Computed values

## diamond cubic silicon, substitutional arsenic paired with oxygen at an interstitial site, charge +1
r²SCAN results
remark: such values missed their lab check; one k-point can split like atoms by about 0.3 eV; the frozen core may make Si's shifts 10 to 20% too large
initial-state Si 2p binding-energy shift from the perfect crystal (one atom 1.4 Å from the defect's centre): 1.11 eV
initial-state Si 2p binding-energy shift from the perfect crystal (one atom 2.8 Å from the defect's centre): 0.87 eV
initial-state Si 2p binding-energy shift from the perfect crystal (one atom 2.9 Å from the defect's centre, the lower in value of 2 sorts there): 0.56 eV
initial-state Si 2p binding-energy shift from the perfect crystal (one atom 2.9 Å from the defect's centre, the higher in value of 2 sorts there): 0.86 eV
initial-state Si 2p binding-energy shift from the perfect crystal (mean over 2 atoms 3.3 Å from the defect's centre): 0.18 eV
initial-state Si 2p binding-energy shift from the perfect crystal (mean over 2 atoms 3.6 Å from the defect's centre, the lower in value of 2 sorts there): 0.37 eV